Computed values

Crystal  Symmetry  Case  Functional  Remark  Result
Ta2BaAs2O11  #166  Ge-for-As substitution, 25% Ge  PBEsol  -  net spin magnetisation per cell 1 Bohr magnetons
intermetallic Fe3Co4  #166  -  PBEsol+DMFT  -  largest persistent d-electron local moment in the paramagnet 2.361 Bohr magnetons; maximum equal-time d-shell moment 2.648 Bohr magnetons
Al8C3N4  #166  H-for-C substitution (4-fold site), 1 in 9  r2SCAN  -  DOS within ~0.4 eV of E_F 0.036 states/eV per atom
ZrHfS2Se2  #156  Br-for-S substitution (site 3 of 4), 1 in 12  r2SCAN  doubtful: the moment doesn't fit the electron count, so bands are partly filled on this k-mesh  net spin magnetisation per cell 0.616 Bohr magnetons; highest spin moment of any atom 0.108 Bohr magnetons